compound & symmetry & case & theory & N↑ − N↓ in the atom's Voronoi cell [electrons] \\
\hline
α-quartz silicon dioxide & - & Ga-Ga pair (Ga$_{\mathrm{Si}}$–Ga$_{\mathrm{Si}}$), charge -1, spin 1/2, about C1 symmetry, nucleus: Si with 4 O at 1.58 to 1.63 Å, 3.62 Å from the atom with the most spin & PBEsol on HSE06 geometries & 0.000 \\
3C-silicon carbide & F$\bar{4}$3m, No. 216 & substitutional Mn impurity at the Si site (Mn$_{\mathrm{Si}}$), 3C polytype, charge -1, spin 2, about Cs symmetry, nucleus: Si with 4 C at 1.86 to 1.90 Å, 3.07 Å from the atom with the most spin, mean of 4 alike, the lower in isotropic coupling's size of 2 such & PBEsol on HSE06 geometries & 0.022 \\